Simulation summary

Within GGA-PBEsol, Pb in bcc Mo at the Σ = 3 symmetric tilt boundary, GB plane (112), rotation axis [1-10] (1 solute atom per 0.73 nm²) (remark: only its sign in r2SCAN was checked against measurements) is found to have a Rice-Wang change in work of separation per solute atom, solute at its most stable site on either fracture surface (negative if embrittling) of -3.31 eV.
Mn substituting for Si at the coincidence interface of tetragonal MoSi2(110) with N-terminated TiN(111) (one solute atom per 0.71 nm², matched at 4:9 surface cells, rotated by 0.1°, TiN strained by 0.9% and 0.6%) was studied in RPBE (remark: the same calculation in r2SCAN missed its lab check; an idealized interface, with no sites tried inside the TiN; the host has moments that may be an artifact; the fracture surfaces are metastable), where its Rice-Wang change in work of separation per solute atom, solute on the TiN fracture surface (negative if embrittling) equals -0.38 eV.
F at the Σ11 (332)[1-10] symmetric tilt grain boundary in fcc Cu (one solute atom per 1.20 nm²) was studied in GGA-PBEsol (remark: only its sign in r2SCAN was checked against measurements), where its Rice-Wang change in work of separation per solute atom, solute at its most stable site on either fracture surface (negative if embrittling) equals -2.07 eV.
Ta substituting for Si at the coincidence interface of Si-terminated CoSi2(111) with Ta-terminated WC-type TaN(0001) (areal solute density 1/0.86 nm⁻², commensurate 7:12 surface cells, θ = 10.9°, ε(TaN) = -2.2%, -2.2%) was studied in r2SCAN meta-GGA (remark: this method missed its lab check; an idealized interface, with no sites tried inside the TaN; the conductor would break within itself first), where its Rice-Wang change in work of separation per solute atom, solute on the TaN fracture surface (negative if embrittling) equals 3.42 eV and its W_sep(segregated) − W_sep(clean) per unit area, solute on the TaN fracture surface equals 0.64 J/m².
Al at the coincidence interface of Cu(111) with two sheets of 2H-MoS2 (one solute atom per 1.04 nm², matched at 19:12 surface cells, rotated by 6.6°, MoS2 strained by -0.2% and -0.2%) was studied in r2SCAN+rVV10 (remark: the same calculation in r2SCAN missed its lab check; an idealized interface, with no sites tried inside the MoS2), where its Rice-Wang strengthening energy per solute atom (positive = strengthening, negative = embrittling), solute remaining on the Cu surface equals -0.28 eV and its ΔW_sep per unit area, solute staying with the Cu slab on separation equals -0.04 J/m².